B grain boundary diffusion along the Σ9 (114)[1-10] symmetric tilt boundary in fcc Rh by RPBE (remark: the same calculation in r2SCAN missed its lab check) => E(substitutional B) − E(most stable B state there) 1.12 eV, ΔE(B_i) relative to the most stable B state there 0.00 eV
B diffusion along the coherent interface of W(001) with TiN(001), matched at 1:1 surface cells, rotated by 0°, TiN strained by 5.9% and 5.9% by DFT (PBEsol) (remark: the same calculation in r2SCAN missed its lab check; an idealized interface) => E(substitutional B) − E(most stable B state there) 1.86 eV, ΔE(B_i) relative to the most stable B state there 0.00 eV
B diffusion along the Σ13 (31-40)[0001] symmetric tilt grain boundary in hcp Ru by RPBE (remark: the same calculation in r2SCAN missed its lab check) => E(substitutional B) − E(most stable B state there) 0.61 eV, ΔE(B_i) relative to the most stable B state there 0.00 eV